Calculated properties

formula, space group, case, functional, principal ¹³C hyperfine coupling constant of smallest magnitude [MHz], intermediate-magnitude principal value of the ¹³C hyperfine tensor [MHz], principal ¹³C hyperfine coupling constant of largest magnitude [MHz], core contribution to A_iso(¹³C) [MHz]
4H-SiC, "P63mc, hexagonal", "nickel atom occupying a silicon lattice site (NiSi), 4H polytype, charge 0, spin 1, on the hexagonal site of Si, about Cs symmetry, nucleus: C with 4 Si at 1.88 to 1.89 Å, 4.74 Å from the atom with the most spin, mean of 2 alike", HSE06 hybrid DFT, 3.81, 3.86, 7.26, -0.98